Calculated properties

1. monoclinic hafnium dioxide, Hg replacing Hf (Hg_Hf), total magnetic moment 1 μB for q = -3 and 0 μB for q = -4, metastable configuration at q = -4: r2SCAN (remark: one charge is never the lowest (negative U); such energies were too low in their lab check) vertical defect-to-conduction-band transition energy, initial charge -4 2.25 eV